A C atom (bonded to H, C and S; one of 2 alike) of intact adsorbed thiophene on hydroxylated monoclinic HfO2(-111), with 2.3 terminal OH and 2.3 bridging OH per nm² (coverage 0.76 per nm²) was studied in r2SCAN+rVV10, where its bond length C-H equals 1.08 Å, its bond length C-C equals 1.36 Å, its bond length C-S equals 1.72 Å and its height above the adsorbate-free surface's top heavy atom equals 1.5 Å.
Within HSE06, polar orthorhombic (Pca21) ZrO2 with Fe on 6.25% of the cation sites and compensating vacancies on 1.56% of the O sites (stress-free, one quasi-random Zr30Fe2O63 cell, single domain, axis 1 the long one and 3 along the polarization as counted from fluorite) (remark: not checked against measurements) is found to have a piezoelectric constant e33 of -1.15 C/m², a piezoelectric constant e31 of -1.92 C/m², a piezoelectric constant e32 of -1.74 C/m², a piezoelectric constant e15 of -0.29 C/m² and a piezoelectric constant e24 of 0.73 C/m².
The point defect Pt$_\text{i}$ in rhombohedral lanthanum aluminate in R$\bar{3}$c was studied in r2SCAN, where its Bader charge of the Pt atom (defect charge +3) equals 0.88 e, its Bader charge of the Pt atom (defect charge +2) equals 0.77 e and its Bader charge of the Pt atom (defect charge 0) equals -0.20 e.
Within a collision-limit estimate on ωB97M(2)//PBE0-D3(BJ), the gas-phase reaction GeMe3(OMe) → GeMe2(OMe) + Me (remark: not checked against measurements) is found to have a log10 of an upper bound on the high-pressure rate constant in s⁻¹ (200 °C) of -18.8, a log10 of an upper bound on the high-pressure rate constant in s⁻¹ (300 °C) of -12.3 and a log10 of an upper bound on the high-pressure rate constant in s⁻¹ (400 °C) of -7.7.
the gas-phase reaction BiH2Ph → BiH2 + Ph was studied in r2SCAN-D4//PBE0-D3(BJ) (remark: not checked against measurements), where its bond dissociation enthalpy at 298 K equals 218.3 kJ/mol.
Within r2SCAN ΔSCF, B$_\text{C}$-F$_\text{C}$ in 4H-silicon carbide in P6$_3$mc (4H polytype, charge +2, on the C site with 4 Si at 1.89 Å and the C site with 4 Si at 1.88 to 1.90 Å, atom: Si with 2 C at 1.82 to 1.83 Å and 1 B at 1.84 Å, 1.8 Å from the defect) (remark: such values missed their lab check; the frozen core may make Si's shifts 10 to 20% too large) is found to have a core-level Si 2p binding-energy shift (relative to the same site in the perfect crystal) of 0.54 eV, a core-level Si 2p binding-energy shift (relative to the mean over Si's sites in the perfect crystal) of 0.52 eV, an initial-state part of the Si 2p shift (relative to the same site in the perfect crystal) of 0.80 eV and a final-state (screening) part of the Si 2p shift (relative to the same site in the perfect crystal) of -0.26 eV.
the Sc vacancy on Al-terminated L12 Al3Sc(110) (ideal cut, lowest-energy termination) was studied in RPBE (remark: not checked against measurements), where its effective formation energy (against the bulk, stoichiometric crystal at 300 °C) equals 1.00 eV.
Within TASK, interstitial H near the interface of amorphous Al2O3 on amorphous InGaZnO4 (1.7 Å into the amorphous InGaZnO4 from interface 2, bonded to 1 O at charge +1, bonded to 1 In at charge -1) (remark: one site in one model; shallow levels aren't counted) is found to have a stable charge across the gap of amorphous InGaZnO4 of 1 e.
Within r2SCAN+rVV10//rev-vdW-DF2, the decomposition of chemisorbed or physisorbed CHCHCH to surface-bound CHCHC and H on N/Ti-terminated TiN(100) (remark: not checked against measurements) is found to have a reaction energy (each species adsorbed separately) of 0.70 eV.
wurtzite GaN doped with 4.17% Y on the cation sites (stress-free, one quasi-random Ga46Y2N48 cell) was studied in r2SCAN+rVV10, where its effective coordination number of Ga equals 4.0, its mean bond length of Ga equals 1.948 Å, its effective coordination number of Y equals 4.0, its mean bond length of Y equals 2.190 Å, its effective coordination number of N equals 3.9 and its mean bond length of N equals 1.952 Å.
Within DD-RSH-CAM, the point defect P$_\text{O}$ in zircon-type hafnium silicate (remark: this method missed its lab check) is found to have a transition level above valence band (+1/0) of 4.52 eV, a transition level below conduction band (+1/0) of 4.34 eV, a transition level above valence band (0/-1) of 5.16 eV and a transition level below conduction band (0/-1) of 3.70 eV.
a pair of neutral Ga and Mo atoms in vacuum (lowest electronic state found, head-on collision, by centre-of-mass energy) was studied in scalar-relativistic LDA (remark: not checked against measurements), where its distance of closest approach (at 1 eV) equals 1.871 Å, its distance of closest approach (at 3 eV) equals 1.758 Å, its distance of closest approach (at 10 eV) equals 1.566 Å, its distance of closest approach (at 30 eV) equals 1.344 Å, its distance of closest approach (at 100 eV) equals 1.074 Å and its distance of closest approach (at 300 eV) equals 0.833 Å.
Within r2SCAN, an O atom (bonded to 2 In and 1 Ga; to 3 In and 1 Ga without the defect; 3.11 Å from the defect) at an O vacancy (charge 0; the missing O was bonded to 2 In and 1 Ga; nearest metals In at 1.7 Å, In at 1.8 Å, Ga at 2.4 Å, Ga at 3.5 Å and In at 3.7 Å) in amorphous InGaZnO4 (cooled at 270 K/ps) (remark: not checked against measurements; a learned potential made the glass; includes a lasting rearrangement of the glass; with the core hole its sign may differ) is found to have an initial-state O 1s binding-energy shift (relative to its element's mean in the defect-free film) of 0.10 eV and an initial-state O 1s binding-energy shift (relative to the same atom without the defect) of 0.07 eV.
the gas-phase dissociative electron attachment e⁻ + SbEtCl2 → SbEtCl⁻ + Cl was studied in r2SCAN-D4//ωB97X-D3(BJ) (remark: not checked against measurements), where its thermochemical threshold energy at 0 K equals 2.15 eV.
A Ga atom (bonded to 5 O at 1.87 to 2.08 Å) in In-Ga-Zn oxide (amorphous, 2:1:3 metal atomic ratio) (defect-free, quenched sample 1) was studied in r2SCAN with semicore states (remark: such values missed their lab check; a learned potential made the glass), where its quadrupole coupling C_Q of ⁷¹Ga equals -11.4 MHz.
LiIrIn2 in Fm-3m (r2SCAN structure) was studied in r2SCAN with spin–orbit coupling + Boltzmann transport with a constant mean free path (remark: the same calculation in r2SCAN missed its lab check), where its apparent carrier density from the size of the mean Hall coefficient at 295 K equals 8.24 ×10²² cm⁻³ and its Hall mobility at 295 K per nm of mean free path equals 0.744 cm²/(V s).
Within LDA, Y- and Nb-codoped o-HfO$_2$ (Pca2₁), Y at 6.25% and Nb at 6.25% of the cation sublattice (stress-free, one quasi-random Hf28Y2Nb2O64 cell, uniform polarization reversal through the tetragonal structure) (remark: the same calculation in r2SCAN+rVV10 missed its lab check; real films switch at far lower fields) is found to have an intrinsic coercive field from the path's steepest slope (forward) of 15.5 MV/cm and an intrinsic coercive field from the path's steepest slope (backward) of 16.4 MV/cm.
polar orthorhombic (Pca21) Hf0.5Zr0.5O2 with Si on 3.12% of the cation sites and uncompensated vacancies on 3.12% of the O sites (stress-free, one quasi-random Zr16Hf15SiO62 cell) was studied in r2SCAN+rVV10 (remark: not checked against measurements), where its lattice constant a equals 5.252 Å, its lattice constant b equals 5.020 Å and its lattice constant c equals 5.067 Å.
Within PBEsol, diffusion of interstitial Ni in periclase (magnesium oxide) (path: the lowest for long-range travel, charge 0) (remark: not checked against measurements) is found to have a migration barrier of 0.51 eV, a migration volume (positive if pressure raises the barrier) of -0.8 Å³, a slope of the migration barrier with tensile biaxial strain in the (001) plane (minimum over orientations) of -28 meV/%, a slope of the migration barrier with tensile biaxial strain in the (001) plane (maximum over orientations) of 89 meV/%, a slope of the migration barrier with tensile strain under uniaxial stress along [110] (minimum over orientations) of -35 meV/% and a slope of the migration barrier with tensile strain under uniaxial stress along [110] (maximum over orientations) of 67 meV/%.
The band of the Si-H stretch of SiH2 bonded to two O (2 modes per cell) at the reacting site after the step O-SiH3* + H2O → O-SiH2(OH)* + H2 (earlier: SiH3(NiPr2) binds at O-H and loses NiPr2 as HNiPr2) on α-cristobalite SiO2(101) with 4.9 single silanols per nm² (1.6 nm² cell) was studied in rev-vdW-DF2 (remark: the product may have lower forms), where its mean length of the stretching bonds equals 1.485 Å.
Within HSE06 (relaxed in HSE06), hydrogen interstitial (H_i) in amorphous In-Ga oxide with In:Ga = 1:1 (180-atom sample no. 2, Fermi level at the conduction band minimum, against ½H2) (remark: a learned potential made the glass; not checked against measurements) is found to have a formation energy at the most stable site (charge +1) of -1.06 eV and a formation energy at the most stable site (charge -1, counting only the hydride at -1) of 0.99 eV.
an adsorbed layer of chlorine atoms on the Si termination of TiSi(210) (lattice constants a > c > b) (0.97 nm² cell) was studied in RPBE//rev-vdW-DF2 (remark: not checked against measurements; at best metastable in rev-vdW-DF2; may be far too high, as forms that rebuild the surface were set aside), where its mean formation energy per adsorbate (13.3 per nm², against Cl2(g)) equals -0.73 eV.
Within optB88-vdW//r2SCAN+rVV10, the reaction Mo(PhEt)2 → C16H19Mo* + H* (by C-H scission; Mo(PhEt)2 = bis(ethylbenzene)molybdenum) at a full inhibitor layer of bis(dimethylamino)dimethylsilane (bound by SiMe2(NMe2)2 → SiC6H17N2* + ½ H2; 2.0 per nm²) on clean Mo(110) (1.54 nm² cell) (remark: not checked against measurements; the inhibitors move aside, over an unknown barrier) is found to have an activation barrier (from the adsorbed state) of 1.60 eV.
Within PBEsol, Y-doped polar orthorhombic Hf$_{0.5}$Zr$_{0.5}$O$_2$ (Pca2₁) with Y on 6.25% of cation sites and charge-compensating vacancies on 1.56% of O sites (clamped to the polar phase's (001) plane at -1% biaxial strain, in its own lowest orientation, one quasi-random Hf15Zr15Y2O63 cell) (remark: not checked against measurements) is found to have a shortest edge of the pseudocubic cell of 4.999 Å, a middle edge of the pseudocubic cell of 5.119 Å and a longest edge of the pseudocubic cell of 5.201 Å.
CoSi$_2$ (fluorite, C1), Σ11 (113)[1$\bar{1}$0] symmetric tilt GB, Sn on Co site (substituting on the most compressed Co site, one solute atom per 0.94 nm²) was studied in r2SCAN (remark: not checked against measurements), where its segregation energy from a substitutional site in bulk CoSi2 (negative if bound) equals 1.55 eV.
Within a collision-limit estimate on ωB97M-V//PBE0-D3(BJ), the gas-phase reaction SiCl3Br → SiCl3 + Br (remark: not checked against measurements) is found to have a log10 of an upper bound on the high-pressure rate constant in s⁻¹ (200 °C) of -24.7, a log10 of an upper bound on the high-pressure rate constant in s⁻¹ (300 °C) of -17.5 and a log10 of an upper bound on the high-pressure rate constant in s⁻¹ (400 °C) of -12.4.
Within ωB97M-V/SMD//B3LYP-D4, the wet-etch step in which H$_3$PO$_4$ in water breaks the Si-N bond of the SiBN cluster model Si(NH$_2$)$_3$-NHBH$_2$ (3 further explicit waters, etchant at 1 mol/L, associative path) (remark: this method missed its lab check; probably overstates the barrier, as another protonated group would leave first; ωB97M-V's Si-N barriers are far below those from measured etch rates) is found to have a gas-phase electronic part of the Gibbs energy barrier at 25 °C of 205.1 kJ/mol, a continuum solvation part of the Gibbs energy barrier at 25 °C of -94.6 kJ/mol, a zero-point part of the Gibbs energy barrier at 25 °C of -12.1 kJ/mol, a thermal enthalpy part of the Gibbs energy barrier at 25 °C of -1.4 kJ/mol and an entropic (-TΔS) part of the Gibbs energy barrier at 25 °C of 2.4 kJ/mol.
the gas-phase reaction Si5H12 → Si(SiH3)3 + SiH3 was studied in a collision-limit estimate on CCSD(T)//PBE0-D3(BJ) (remark: not checked against measurements), where its log10 of an upper bound on the high-pressure rate constant in s⁻¹ (200 °C) equals -14.3, its log10 of an upper bound on the high-pressure rate constant in s⁻¹ (300 °C) equals -8.5 and its log10 of an upper bound on the high-pressure rate constant in s⁻¹ (400 °C) equals -4.4.
polar orthorhombic (space group No. 29) Hf$_{0.5}$Zr$_{0.5}$O$_2$ co-substituted with Gd (12.5% of cation sites) and Ti (6.25% of cation sites) plus compensating O-site vacancies (3.12% of O sites) (stress-free, one quasi-random Hf13Zr13Gd4Ti2O62 cell) was studied in HSE06 (remark: not checked against measurements; the polar phase is strongly distorted), where its Hill bulk modulus equals 204 GPa and its Hill shear modulus equals 91 GPa.
Within CCSD(T)//ωB97X-D3(BJ), gaseous Ga(allyl)2 (name: bis(allyl)gallium) (remark: not checked against measurements) is found to have a vertical ionization energy of 6.71 eV, an adiabatic ionization energy of 5.95 eV, a vertical electron affinity of 1.22 eV, an adiabatic electron affinity of 1.63 eV and an anion vertical detachment energy of 1.89 eV.
the reactant complex of the gas-phase ligand exchange RuF5 + BH3 → RuHF4 + BH2F (quartet) was studied in ωB97X-D3(BJ), where its Ru-F distance (bond that the reaction breaks) equals 2.19 Å, its Ru-F Mayer bond order (bond that the reaction breaks) equals 0.22, its B-H distance (bond that the reaction breaks) equals 1.28 Å, its B-H Mayer bond order (bond that the reaction breaks) equals 0.68, its Ru-H distance (bond that the reaction forms) equals 3.27 Å and its Ru-H Mayer bond order (bond that the reaction forms) equals 0.00.
Within r2SCAN, a freestanding 2.3 nm thick membrane with (111) surface orientation, made of aluminum in Fm$\bar{3}$m (10 atomic layers, 300 K, current along [1-21]) (remark: not checked against measurements) is found to have a ballistic conductance per width of 36.1 G₀/nm, a ballistic conductance per cross-sectional area of 1.21 ×10¹⁵ S/m², a ratio to the bulk's ballistic conductance per area of 0.853 and a ratio to the bulk's conductivity (at the same constant relaxation time) of 0.709.